First-principles data

an adatom of Li on free-standing monolayer h-BN | HSE06 (remark: a further charge may be stable) | lowest-energy charge state for a mid-gap Fermi level: 1 e | q_max (stable charge states): 1 e | lower limit of the stable charge-state range: 0.00 e
H adatom on a freestanding 2H-MoSe2 monolayer | dielectric-dependent range-separated hybrid r2SCAN | lowest-energy charge state for a mid-gap Fermi level: 0.00 e | q_max (stable charge states): 1 e | lower limit of the stable charge-state range: -1 e
Ti on Mo's site in free-standing monolayer 2H-MoTe2 | dielectric-dependent range-separated hybrid r2SCAN | lowest-energy charge state for a mid-gap Fermi level: -1 e | q_max (stable charge states): 1 e | lower limit of the stable charge-state range: -2 e
substitutional Cr on the Hf site in freestanding 1T-HfSe2 monolayer | HSE06 | lowest-energy charge state for a mid-gap Fermi level: -1 e | q_max (stable charge states): 0.00 e | lower limit of the stable charge-state range: -1 e
K adsorbed on free-standing single-layer InSe | HSE06 | lowest-energy charge state for a mid-gap Fermi level: 1 e | q_max (stable charge states): 1 e | lower limit of the stable charge-state range: 0.00 e
Ge_Ga point defect in suspended monolayer GaTe | r2SCAN+rVV10 | lowest-energy charge state for a mid-gap Fermi level: 1 e
H adatom on a freestanding 2H-MoS2 monolayer | rev-vdW-DF2 | lowest-energy charge state for a mid-gap Fermi level: 1 e
Co_W point defect in suspended monolayer 2H-WS2 | dielectric-dependent range-separated hybrid r2SCAN | lowest-energy charge state for a mid-gap Fermi level: 0.00 e | q_max (stable charge states): 1 e | lower limit of the stable charge-state range: -2 e
a vacancy of S in free-standing monolayer SnS (puckered) | HSE06 | lowest-energy charge state for a mid-gap Fermi level: 0.00 e | q_max (stable charge states): 2 e | lower limit of the stable charge-state range: -2 e
C on Se's site in free-standing monolayer WSe2 (2H) under 2% biaxial compression | r2SCAN+rVV10 | lowest-energy charge state for a mid-gap Fermi level: 0.00 e
free-standing single layer of 1T-SnSe2 with one adsorbed aluminum atom | HSE06 | lowest-energy charge state for a mid-gap Fermi level: 1 e | q_max (stable charge states): 1 e | lower limit of the stable charge-state range: 0.00 e
an adatom of C on free-standing monolayer 1T-HfS2 | HSE06 | lowest-energy charge state for a mid-gap Fermi level: 0.00 e | q_max (stable charge states): 2 e | lower limit of the stable charge-state range: 0.00 e